First-principles data

- AgPt2PdCa4 in R-3m: DFT (r2SCAN) average Bader charge of Ca 1.35 e, average Bader charge of Pd -1.20 e, average Bader charge of Pt -1.71 e, average Bader charge of Ag -0.80 e
- InAg2AsSe4 in P1: r2SCAN+rVV10 average Bader charge of Ag 0.38 e, average Bader charge of In 1.15 e, average Bader charge of As 0.58 e, average Bader charge of Se -0.62 e
- Fe3LiO4 in P-1: r2SCAN+U average Bader charge of Li 0.90 e, average Bader charge of Fe 1.58 e, average Bader charge of O -1.41 e
- InY6Ge2Te3 in C2/m: r2SCAN+rVV10 average Bader charge of Y 1.69 e, average Bader charge of In -1.70 e, average Bader charge of Ge -2.10 e, average Bader charge of Te -1.41 e
- Ti2Ni3Zn in P-3m1: DFT (r2SCAN) average Bader charge of Ti 1.41 e, average Bader charge of Ni -0.93 e, average Bader charge of Zn -0.03 e
- Bi2CrTi8 in Immm: DFT (r2SCAN) average Bader charge of Ti 0.60 e, average Bader charge of Cr -1.53 e, average Bader charge of Bi -1.65 e
- TbNaSe2 in R-3m: r2SCAN+rVV10 average Bader charge of Na 0.86 e, average Bader charge of Tb 1.88 e, average Bader charge of Se -1.37 e
- NbV4W3 in Pmmm: DFT (r2SCAN) average Bader charge of Nb 0.13 e, average Bader charge of V 0.62 e, average Bader charge of W -0.86 e
- V4Cu3O12 in Im-3: r2SCAN+U average Bader charge of Cu 1.19 e, average Bader charge of V 2.33 e, average Bader charge of O -1.08 e
- Zn2Ca3Si2 in C2/m: DFT (r2SCAN) average Bader charge of Ca 1.35 e, average Bader charge of Zn -0.58 e, average Bader charge of Si -1.45 e
- AgHfO5P in C2/c: DFT (r2SCAN) average Bader charge of Ag 0.71 e, average Bader charge of Hf 2.80 e, average Bader charge of P 3.89 e, average Bader charge of O -1.48 e
- Ca3Y3MgTe8 in R-3m: r2SCAN+rVV10 average Bader charge of Ca 1.45 e, average Bader charge of Y 1.82 e, average Bader charge of Mg 1.65 e, average Bader charge of Te -1.43 e
- PaAuKTe4 in P21/m: r2SCAN+rVV10 average Bader charge of K 0.81 e, average Bader charge of Au -0.42 e, average Bader charge of Pa 1.87 e, average Bader charge of Te -0.56 e
- ThP2O6F2 in P-3m1: r2SCAN+rVV10 average Bader charge of Th 3.00 e, average Bader charge of P 3.92 e, average Bader charge of O -1.52 e, average Bader charge of F -0.84 e
- LaP5 in P21/m: DFT (r2SCAN) average Bader charge of La 1.79 e, average Bader charge of P -0.36 e
- RhTi3Te6 in R-3: DFT (r2SCAN) average Bader charge of Rh -0.16 e, average Bader charge of Ti 1.43 e, average Bader charge of Te -0.69 e
- Zn5PdIr in P4/mmm: DFT (r2SCAN) average Bader charge of Ir -1.15 e, average Bader charge of Pd -0.67 e, average Bader charge of Zn 0.36 e
- AlMnO4 in I41md: r2SCAN+U average Bader charge of Mn 2.08 e, average Bader charge of Al 2.60 e, average Bader charge of O -1.17 e
- BaBPO5 in P3221: DFT (r2SCAN) average Bader charge of Ba 1.71 e, average Bader charge of B 2.45 e, average Bader charge of P 3.87 e, average Bader charge of O -1.60 e
- GaPdBa in P213: DFT (r2SCAN) average Bader charge of Ba 1.24 e, average Bader charge of Pd -1.13 e, average Bader charge of Ga -0.11 e
- Sr4Ce3PaN8 in R-3m: DFT (r2SCAN) average Bader charge of Sr 1.43 e, average Bader charge of Ce 1.95 e, average Bader charge of Pa 2.47 e, average Bader charge of N -1.75 e
- Cu5Si2Se7 in C2: DFT (r2SCAN) average Bader charge of Cu 0.45 e, average Bader charge of Si 2.01 e, average Bader charge of Se -0.89 e
- K2PdRh2O6 in C2/m: DFT (r2SCAN) average Bader charge of K 0.85 e, average Bader charge of Pd 1.38 e, average Bader charge of Rh 1.35 e, average Bader charge of O -0.96 e
- Al11AgO17 in Cmcm: DFT (r2SCAN) average Bader charge of Ag 0.74 e, average Bader charge of Al 2.58 e, average Bader charge of O -1.71 e